Calculated properties

Calculations on an atomically thin sheet of AsSbSe2Te with PBE+D3 yield an electron affinity of 4.7 eV.
Calculations on an atomically thin sheet of CdI2 (cadmium(II) iodide) (+1% in-plane biaxial strain) with DFT (PBEsol) yield an electron affinity of 3.9 eV.
Calculations on an atomically thin sheet of ordered Mg0.5Zn0.5Cl2 with DFT-LDA yield an electron affinity of 3.4 eV.
With HSE03, we obtain for an atomically thin sheet of ordered Mg0.5Zn0.5Br2 an electron affinity of 3.1 eV.
With DFT (PBEsol), we obtain for a sheet of SnGeBi4Te8 an electron affinity of 4.4 eV.
Calculations on an atomically thin sheet of CaCl2 (calcium dichloride) (-1.2% in-plane biaxial strain) with DFT (r2SCAN) yield an electron affinity of 2.2 eV.
With hybrid DFT (HSE06), we obtain for a sheet of CrOCl (+2.4% biaxial strain in its plane) an electron affinity of 4.5 eV.
With PBE+D3, we obtain for an atomically thin sheet of InBiSb2Te6 (+2.4% in-plane biaxial strain) (remark: doubtful) an electron affinity of 4.6 eV.
Calculations on an atomically thin sheet of GaS (gallium monosulfide) with DFT (PBE) yield an electron affinity of 3.8 eV.
With DFT (PBE), we obtain for a sheet of HfSe2 an electron affinity of 4.9 eV.
With PBEsol+D3, we obtain for a sheet of GaTe (+4% uniaxial strain in its plane, at right angles to a shortest lattice vector) an electron affinity of 3.6 eV.
Calculations on an atomically thin sheet of TiS3 (titanium trisulphide) with DFT (r2SCAN) yield an electron affinity of 5.0 eV.